Computed values

YCd2BiO6 (space group R3); AM05 (remark: doubtful: it includes the strain energy of another functional's geometry); energy of formation: -1.59 eV/atom
Ga2AlNAs2 (space group Imm2), under uniaxial strain of +1.5% in the [100] direction; r2SCAN meta-GGA; energy relative to the unstrained cell: 2.105 meV/atom; uniaxial stress, positive in tension: 2.485 GPa
Rh2Sb (space group P63/mmc); MACE-MPA-0 (machine-learned potential); energy of formation: -0.04 eV/atom
MgZn2S3 (space group P3m1), at 0.5 GPa; r2SCAN-L; computed band gap: 2.67 eV
ZnSrAsH (space group P3m1); MACE-MPA-0+D3(BJ) (machine-learned potential); shear modulus (Hill average): 36.84 GPa; Young's modulus (Hill average): 88.73 GPa; elastic constant C11: 128.2 GPa; elastic constant C12: 39.14 GPa; elastic constant C13: 23.25 GPa; elastic constant C33: 59.47 GPa
La3SbBiAs (space group C2/c), at p = 1 GPa; PET-MAD-S 1.6 (machine-learned potential) (remark: without LO-TO splitting); top optical phonon: 143 cm-1
CoGa2Se4 (space group I-42m), +0.75% biaxial strain in the (001) plane; HSE06 hybrid DFT; lattice constant a: 5.507 Å; lattice constant c: 11.28 Å; density: 4.991 g/cm³; mean distance to the nearest neighbour: 2.439 Å; shortest distance from Se to its first shell of neighbours: 2.437 Å; longest distance from Se to its first shell of neighbours: 2.450 Å
Ag5Ni (space group Cmmm), under biaxial strain of -0.75% in the (001) plane; DFT (PBEsol); volume: 15.5 Å³/atom
Hf4RhGa (space group P4/mmm); r2SCAN meta-GGA; phonon-limited resistivity at 300 K: 24.5 μΩ cm
YLaRbKTe4 (space group P2/m); DFT-LDA; volume: 35.4 Å³/atom
HfTi2Sb (space group P4/mmm); optB88-vdW; energy of formation: -0.28 eV/atom
Cd3Sn3Bi2AsSb3 (space group Cm); HSE06 hybrid DFT; volume: 34.8 Å³/atom
B2NP (space group P-4m2); PET-OMat-S (machine-learned potential) (remark: without LO-TO splitting); top optical phonon: 942 cm-1
Sn2Pb2In4K3Rb (space group I4mm); r2SCAN+rVV10; computed band gap: 0.00 eV
Al2Bi2BaO7 (space group R32), (0001) plane strained biaxially by +1.5%, remaining dimensions unchanged; DFT-LDA; computed band gap: 3.47 eV
FrKCl2 (space group R-3m); vdW-DF2 (remark: doubtful); hole mass (harmonic mean over directions): 1.559 m_e
CuIrLa (space group P-6m2); r2SCAN meta-GGA; density: 10.36 g/cm³; mean distance to the nearest neighbour: 2.700 Å; lattice constant a: 4.263 Å; lattice constant c: 4.019 Å; mean distance from the Cu site to its 3 nearest neighbours: 2.462 Å
Rh2CaO6 (space group P-31m); MS1 (remark: doubtful); energy of formation: -1.29 eV/atom
NbTl2NaSe4 (space group I-42m); DD-RSH-CAM; computed band gap: 2.60 eV
CaSiTeO6 (space group P-6c2), uniaxial ε_[0001] = +4.5%, ε⊥ = 0; DFT (PBEsol); static permittivity: 10.5
SnZn2La3 (space group P4/mmm), at the lattice parameters of La3Zn2Al; SG4; density of states within about 0.2 eV of the Fermi level: 0.910 states/eV per atom
Ag2InAu (space group P4mm); MACE-MPA-0 (machine-learned potential) (remark: without LO-TO splitting); top optical phonon: 133 cm-1
TiHfNS (space group P63mc); r2SCAN+SOC; volume: 13.3 Å³/atom
V2BiLuO8 (space group I-4m2); r2SCAN meta-GGA; energy of formation: -2.70 eV/atom